Calculated properties

With PBEsol, we obtain for the (110) Ta8Co surface in I4/mmm (slab thickness = 20.3 Å) a work function of 4.89 eV.

Calculations on the (110) CrPt5 surface in P4/mmm (slab thickness = 3.8 Å) with LDA yield a work function of 5.64 eV.

With r2SCAN, we obtain for a sheet of MoVSe2Te2 in Pm (1 layer) (remark: doubtful) a work function of 5.66 eV.

With HISS, we obtain for the (001) Ru2CoAl2 surface in I4/mmm (slab thickness = 14.0 Å) (remark: doubtful) a work function of 3.42 eV.